SnSi3O8 (space group C2), -3.6% biaxial strain in the (001) plane
functional: rigid-ion Morse (force field)
elastic strain energy: 4.584 meV atom⁻¹
average in-plane stress (σxx + σyy)/2 (tensile > 0): -1.524 GPa

LiAgF₂ (space group R-3m), uniaxial strain ∥ [1-100]: -2%
functional: PBE
elastic strain energy: 1.007 meV atom⁻¹
uniaxial stress σ (positive in tension): -1.288 GPa

8H-SiC (space group P63mc), +1.6% biaxial strain in the (0001) plane
functional: MACE-MPA-0 (machine-learned potential)
elastic strain energy: 9.458 meV atom⁻¹
average in-plane stress (σxx + σyy)/2 (tensile > 0): 8.749 GPa

CuGaO2 (space group R3m), +2.4% biaxial strain in the (10-10) plane
functional: SevenNet-l3i5 (machine-learned potential)
elastic strain energy: 4.593 meV atom⁻¹
average in-plane stress (σxx + σyy)/2 (tensile > 0): 2.498 GPa